Computed values

compound  system  theory  remark  net growth per cycle (GPC) of Ni at 200 °C [atoms/nm²]
Ni grown on Ni(111) by thermal ALD with Ni(EtCp)2 as the precursor and O₃ as the co-reactant  doses: 10 Pa for 2 s then 100 Pa for 10 s, with 5 s purges  a mean-field microkinetic model on r2SCAN+rVV10//rev-vdW-DF2 (worse than guessing on published processes)  this model missed its lab check; the growth of metal is probably false, as such processes give oxides; the model has no sink for the precursor's carbon, so any that stays limits growth; saturation is unsure, as dense layers rebuild the surface; self-limited growth, with solid C favoured  1.4